First-principles data

| Compound | Symmetry | Theory | Remark | Result |
|---|---|---|---|---|
| C13H16Br2Zr | P-1 | HSE06 | - | calculated least direct gap 2.95 eV; calculated band gap with spin-orbit coupling 2.87 eV |
| Na3VO3S | R3c | HSE06 | - | calculated least direct gap 4.37 eV; calculated band gap with spin-orbit coupling 4.35 eV |
| Cs3NaAg2P2 | Pm | HSE06 | - | calculated least direct gap 1.56 eV; calculated band gap with spin-orbit coupling 1.49 eV |
| NdSmCl3 | C2/m | HSE06 | 4f levels left out | calculated least direct gap 1.15 eV |